{"formula": "monoclinic ordered Pb2HgSeTe0.5S1.5", "sg": "No. 5", "xc": "SCAN+rVV10", "calculated Eg [eV]": 0.42}
{"formula": "hexagonal YSi2", "sg": "No. 191", "xc": "vdW-DF-cx", "lowest zone-centre optic mode frequency (negative when imaginary) [1/cm]": 116.4}